| Crystal | Symmetry | System | Method | Remark | Result | experiment |
|---|---|---|---|---|---|---|
| ZnSiN2 | I-42d | - | G0W0+BSE | - | refractive index at 589 nm with excitons 2.263 | ZnSiN2 (Pna21): refractive index 2.205 (film, at 676.4 nm, along c, TE max guided mode, assumed to be n_z) |
| TaZnSi2 | P4/mmm | - | WC | doubtful | mean Fermi velocity 5.190 10⁵ m/s | - |
| CsK2Rb2F5 (cesium potassium rubidium fluoride) | C2/m | - | PET-MAD-S 1.6+D3(BJ) (machine-learned potential) | - | bulk modulus 33 GPa | - |
| Pt4AgTiCu4 intermetallic | Pmmm | - | DFT (r2SCAN) | - | mean distance from Ti to its 12 nearest neighbours 2.733 Å | - |
| PtS | P42/mmc | -4.5% biaxial strain in the (100) plane | DFT-PBEsol | - | energy relative to the unstrained cell 80.82 meV/atom; mean in-plane stress, positive in tension -16.34 GPa | - |
| InGaAsSb | P4mm | - | LDA (VWN) | - | density of states within about 0.2 eV of the Fermi level 0.373 states/eV per atom; mean Fermi velocity 8.003 10⁵ m/s | - |
| Au2InCuSb2 (gold indium copper antimonide) | R3m | - | rev-vdW-DF2 | - | density of states within about 0.2 eV of the Fermi level 0.430 states/eV per atom | - |
| NbW3 intermetallic | Immm | under 2 GPa | HISS | - | theoretical band gap 0.00 eV | - |